{"formula": "the reaction Ru(PF3)5* → Ru(PF3)4* + PF3* on Ru(0001) precovered with 7.5 O per nm²", "case": "1.59 nm² cell", "xc": "harmonic transition-state theory on RPBE//rev-vdW-DF2", "common logarithm of the reaction probability per surface collision from the gas phase at 300 °C, layer blocking not included": -27.7}
{"formula": "the reaction N2H4* → NH2NH* + H* on Mo(110) precovered with 1.7 (Cp) per nm²", "case": "1.75 nm² cell", "xc": "harmonic transition-state theory on r2SCAN+rVV10//rev-vdW-DF2", "remark": "the same calculation in rev-vdW-DF2 missed its lab check on clean surfaces' barriers; any barrier to entering the layer is left out", "common logarithm of the reaction probability per surface collision from the gas phase at 300 °C, layer blocking not included": 0.0}
{"formula": "bond-breaking step that turns adsorbed AlF2I into adsorbed AlFI plus fluorine adatom on Al/Rh-terminated RhAl(110)", "xc": "harmonic transition-state theory on r2SCAN+rVV10//rev-vdW-DF2", "remark": "the same calculation in rev-vdW-DF2 missed its lab check on barriers", "common logarithm of the reaction probability per molecule striking the surface from the gas at 300 °C": 0.0}
{"formula": "dissociation of adsorbed N2H4 into adsorbed NH2NH and H on F-precovered Ir(111) (7.8 F atoms per nm²)", "case": "1.03 nm² cell", "xc": "harmonic transition-state theory on rev-vdW-DF2", "remark": "this method missed its lab check on clean surfaces' barriers; the barrier may be too high, as the path starts above the reactants' lowest state; any barrier to entering the layer is left out", "common logarithm of the reaction probability per surface collision from the gas phase at 300 °C, layer blocking not included": 0.0}
{"formula": "the reaction SiI3OC(CH3)(CHC(CH3)(O))* → acac* + SiI3* on Si-terminated MnP-type RhSi(011) (axes b < a < c)", "case": "acac: acetylacetonate", "xc": "harmonic transition-state theory on rev-vdW-DF2", "remark": "this method missed its lab check on barriers; only an estimate, as no saddle converged; a reactant or product has no intact minimum; further bonds break past the saddle", "common logarithm of the reaction probability per molecule striking the surface from the gas at 300 °C": 0.0}
{"formula": "the reaction Cu(acac)2* → Cu(CH3C(O)CHC(CH2)O)(acac)* + H* on Al-terminated θ-CuAl2(001) precovered with 2.7 C2H5 per nm²", "case": "1.83 nm² cell, acac: acetylacetonate", "xc": "harmonic transition-state theory on optB88-vdW//rev-vdW-DF2", "remark": "the same calculation in rev-vdW-DF2 missed its lab check on clean surfaces' barriers; the surface itself rearranges; may be too fast, as any rise to the separated fragments isn't counted", "common logarithm of the reaction probability per surface collision from the gas phase at 300 °C, layer blocking not included": 0.0}
{"formula": "reaction Rh(acac)(cod)* → Rh(acac)* + cod* on Rh(211) precovered with 11.2 H per nm²", "case": "1.78 nm² cell, acac: acetylacetonate, cod: 1,5-cyclooctadiene", "xc": "harmonic transition-state theory on RPBE//rev-vdW-DF2", "remark": "a lower path may have been missed; only an estimate, as no saddle converged; may be too fast, as any rise to the separated fragments isn't counted", "common logarithm of the reaction probability per surface collision from the gas phase at 300 °C, layer blocking not included": -23.7}
{"formula": "elementary step SiHCl3* + * → SiHCl2* + Cl* on Co(0001)", "xc": "harmonic transition-state theory on RPBE//rev-vdW-DF2", "remark": "it probably has a faster way to split; the saddle is mainly another motion than the bond's breaking; a reactant or product has no intact minimum; further bonds break past the saddle", "common logarithm of the reaction probability per molecule striking the surface from the gas at 300 °C": -14.8}
{"formula": "elementary reaction CH3OH* → CH3* + OH* on the Sc–Si termination of ScSi(010) (indices for a cell with c < a < b)", "xc": "harmonic transition-state theory on r2SCAN+rVV10//rev-vdW-DF2", "remark": "the same calculation in rev-vdW-DF2 missed its lab check on barriers", "common logarithm of the reaction probability per molecule striking the surface from the gas at 300 °C": -1.2}
{"formula": "bond-breaking step that turns adsorbed AlH2Cl into adsorbed AlHCl plus hydrogen adatom on Al/Ir-terminated IrAl(110)", "xc": "harmonic transition-state theory on optB88-vdW//rev-vdW-DF2", "remark": "the same calculation in rev-vdW-DF2 missed its lab check on barriers", "common logarithm of the reaction probability per molecule striking the surface from the gas at 300 °C": 0.0}
{"formula": "the reaction Al(C2H5)2I* → Al(C2H5)2* + I* on Al-terminated γ-TiAl(110)", "xc": "harmonic transition-state theory on optB88-vdW//rev-vdW-DF2", "remark": "the same calculation in rev-vdW-DF2 missed its lab check on barriers; no saddle was found on the path; a reactant or product has no intact minimum; further bonds break past the saddle", "common logarithm of the reaction probability per molecule striking the surface from the gas at 300 °C": 0.0}
{"formula": "dissociation of adsorbed CO2 into CO* and O* on Si-terminated NbSi2(10-12)", "xc": "harmonic transition-state theory on optB88-vdW//rev-vdW-DF2", "remark": "the same calculation in rev-vdW-DF2 missed its lab check on barriers", "common logarithm of the reaction probability per molecule striking the surface from the gas at 300 °C": -0.1}
{"formula": "the reaction Si2H6* → SiH3SiH2* + H* on Si-terminated C54-TiSi2(111) precovered with 8.8 Br per nm²", "case": "1.36 nm² cell", "xc": "harmonic transition-state theory on r2SCAN+rVV10//rev-vdW-DF2", "remark": "the same calculation in rev-vdW-DF2 missed its lab check on clean surfaces' barriers; the layer has a lower arrangement that the search missed; the surface itself rearranges; the search may have missed a lower arrangement of the layer; may include a further rebuilding of the surface; the layer is metastable", "common logarithm of the reaction probability per surface collision from the gas phase at 300 °C, layer blocking not included": -15.1}
{"formula": "SiFI3(ads) → SiFI2(ads) + I(ads) on Si-terminated tetragonal WSi2(112)", "xc": "harmonic transition-state theory on RPBE//rev-vdW-DF2", "remark": "the saddle is mainly another motion than the bond's breaking", "common logarithm of the reaction probability per molecule striking the surface from the gas at 300 °C": -10.9}
{"formula": "SiCl2I2_ad → SiClI2_ad + Cl_ad on PtSi (011) (Si-terminated, axes b < a < c)", "xc": "harmonic transition-state theory on optB88-vdW//rev-vdW-DF2", "remark": "the same calculation in rev-vdW-DF2 missed its lab check on barriers; further bonds break past the saddle", "common logarithm of the reaction probability per molecule striking the surface from the gas at 300 °C": -1.2}
{"formula": "the reaction Al(iPr-amd)Cl2* → Al(iPr-amd)Cl* + Cl* on Al/Co-terminated CoAl(110)", "case": "iPr-amd: N,N'-diisopropylacetamidinate", "xc": "harmonic transition-state theory on RPBE//rev-vdW-DF2", "common logarithm of the reaction probability per molecule striking the surface from the gas at 300 °C": -17.5}